Simulation summary

We ran DFT-PBEsol on HgMgSe4Zn2 (I-4, no. 82) and found that its ΔEf is -0.69 eV per atom.

We ran DFT (LDA) on F3HgNa (R3c, no. 161) (remark: doubtful: it relaxed to a cell whose proportions differ from the given one's by over 8%) and found that its ΔEf is -2.44 eV per atom.

When NNi2 (Pbcn, no. 60) is calculated with SevenNet-0 (machine-learned potential) (remark: doubtful: it relaxed to a cell whose proportions differ from the given one's by over 8%), the ΔEf is 0.09 eV per atom.

We ran hybrid DFT (HSE06) on Sn4Hg2S3Te3 (Pm) (remark: doubtful: it includes the strain energy of another functional's geometry) and found that its ΔEf is -0.25 eV per atom.

We ran DFT (LDA) on SiTe3Y (P-31m, no. 162) (remark: doubtful: it includes the strain energy of another functional's geometry) and found that its ΔEf is -0.72 eV per atom.

When Ag4In2SnSb (Pm) is calculated with mBEEF (remark: doubtful: it includes the strain energy of another functional's geometry), the ΔEf is 0.01 eV per atom.

We ran rVV10 on Cl10H6Si4Sn4 (P-1, no. 2) and found that its ΔEf is -0.57 eV per atom.

We ran SOGGA on Nb3Se2 (I4/mmm, no. 139) (remark: doubtful: it includes the strain energy of another functional's geometry) and found that its ΔEf is -0.65 eV per atom.

When BaO7Ti2Zr (C2, no. 5) is calculated with DFT (r2SCAN), the ΔEf is -3.44 eV per atom.

We ran BEEF-vdW on Ag2AlMgSc4 (R-3m, no. 166) and found that its ΔEf is -0.21 eV per atom.

When AlAs3Ga5Sb3 (P3m1, no. 156) is calculated with hybrid DFT (HSE06) (remark: doubtful: it includes the strain energy of another functional's geometry), the ΔEf is -0.33 eV per atom.

When Pt3Pd4Sn (C2/m) is calculated with hybrid DFT (HSE06) (remark: doubtful: it includes the strain energy of another functional's geometry), the ΔEf is -0.33 eV per atom.

We ran MACE-MPA-0 (machine-learned potential) on Li2HSbS4 (P1) and found that its ΔEf is -0.58 eV per atom.

When Au2InPd (I4/mmm, no. 139) is calculated with hybrid DFT (HSE06), the ΔEf is -0.36 eV per atom.

When Cu2AgIn4 (R-3m) is calculated with hybrid DFT (HSE06), the ΔEf is -0.01 eV per atom.

We ran DFT (r2SCAN) on Co4Ge4V3W (Pm, no. 6) and found that its ΔEf is -0.17 eV per atom.

When AgBiS (P1, no. 1) is calculated with PET-OMat-S (machine-learned potential), the ΔEf is -0.04 eV per atom.

When Mn4HgGaC2 (P-6m2) is calculated with DFT-PBEsol, the ΔEf is -0.12 eV per atom.

We ran DFT-PBEsol on GeIr3Mn2 (P63/mmc, no. 194) (remark: not the ground state) and found that its ΔEf is 0.10 eV per atom.

When Hf2O8SiTi (Cmm2, no. 35) is calculated with DFT (r2SCAN), the ΔEf is -3.42 eV per atom.

When Hg3MgSe3Te (Cm, no. 8) is calculated with DFT-PBEsol, the ΔEf is -0.40 eV per atom.

We ran SevenNet-l3i5 (machine-learned potential) on Mn4S3Se (P3m1, no. 156) and found that its ΔEf is -0.49 eV per atom.

When Bi2Ni8P (Immm, no. 71) is calculated with hybrid DFT (HSE06), the ΔEf is -0.08 eV per atom.

When Sc5HfAg4 (P4/mmm) is calculated with DFT-PBEsol, the ΔEf is -0.23 eV per atom.